Simulation summary

With PBE, we obtain for ordered In$_{0.5}$Ga$_{0.5}$N in No. 166 a lattice constant a of 3.175 angstrom, a c lattice constant of 15.63 angstrom, a theoretical density of 7.761 g cm⁻³, a mean nearest-neighbour distance of 2.215 angstrom and a min. internuclear distance of 2.179 angstrom. With PBE, we obtain for a (001) film of Fe4Ni (about 7 Å thick) a lattice constant a of 2.866 angstrom and a mean nearest-neighbour distance of 2.440 angstrom. Calculations on lead at the gallium position ($\mathrm{Pb_{Ga}}$) in GaAl$_2$N$_3$ in No. 36 (1 in 4) with PBEsol yield a lattice constant a of 3.175 angstrom, a b-axis lattice constant of 16.61 angstrom, a c lattice constant of 5.141 angstrom, an average distance from the dopant site to its 4 nearest neighbors of 2.223 angstrom and a change in average atomic volume of 4.986 %. With r²SCAN, we obtain for α-quartz SiO$_2$ in No. 154 a lattice constant a of 4.926 angstrom and a c lattice constant of 5.423 angstrom. Experiment gives it a = 4.914, c = 5.405 Å (α-quartz). With r²SCAN, we obtain for Sn$_2$Si$_4$C$_3$Ge$_3$ in No. 156 a lattice constant a of 3.658 angstrom and a c lattice constant of 18.16 angstrom. With PBEsol, we obtain for aluminum at the germanium position ($\mathrm{Al_{Ge}}$) (next to 3 Ge and 1 Si) in Ge$_2$Si in No. 12 (under +0.5% of biaxial strain in the (001) plane ({311} on the underlying cubic axes), 1 in 24) a lattice constant a of 13.15 angstrom, a b-axis lattice constant of 3.986 angstrom, a c lattice constant of 5.580 angstrom, an average distance from the dopant site to its 4 nearest neighbors of 2.453 angstrom and a change in average atomic volume of 0.053 %. Calculations on Hf$_2$Sn$_2$S$_7$Te in No. 8 with r²SCAN yield a lattice constant a of 12.87 angstrom, a b-axis lattice constant of 7.480 angstrom and a c lattice constant of 7.397 angstrom. With LDA, we obtain for aluminum at the germanium position ($\mathrm{Al_{Ge}}$) (4-fold site) in γ-Ge$_3$N$_4$ (1 in 12) a lattice constant a of 8.184 angstrom, an average distance from the dopant site to its 4 nearest neighbors of 1.897 angstrom and a change in average atomic volume of 0.317 %.